Computed values

Compound; Space group; System; Method; Remark; Surface energy [J/m²]
Sn2HgBi2; P-1; (100) surface, 4.4 Å film; DFT (PBEsol); -; 0.39
YScIrNi; F-43m; (110) face, d_slab = 6.9 Å; HISS; doubtful: it includes the strain energy of another functional's geometry; 1.46
YScPd2Ga2; P-3m1; (11-20) face, d_slab = 8.8 Å; DFT (PBEsol); -; 1.67
Nb2Mo2CN3; P2/m; (110) surface, 7.6 Å film; PET-MAD-S 1.6 (machine-learned potential); -; 2.08
Ti3GeC; Cmcm; (110) surface, 6.0 Å film; vdW-DF2; doubtful: it includes the strain energy of another functional's geometry; 1.96
Pd8Zn2Sb; C2/m; (110) face, d_slab = 7.7 Å; PET-OMat-S (machine-learned potential); -; 1.34
TiTaMoRh; F-43m; (110) face, d_slab = 8.8 Å; r2SCAN+SOC; -; 2.72
SrMgZn2F8; Cmmm; (100) face, d_slab = 10.1 Å; WC; doubtful: it includes the strain energy of another functional's geometry; 0.65
BaInGe; P3m1; (11-20) face, d_slab = 11.4 Å; mBEEF; doubtful: it includes the strain energy of another functional's geometry; 0.55
Mo3Zn2N; P4132; (001) face, d_slab = 8.4 Å; SevenNet-0+D3(BJ) (machine-learned potential); -; 2.80
SrMg2Rh; Cmcm; (001) face, d_slab = 12.0 Å; PET-OMAD-S (machine-learned potential); -; 0.77
Ca4PBr5; C2/m; (010) surface, 4.2 Å film; MACE-MPA-0 (machine-learned potential); -; 0.34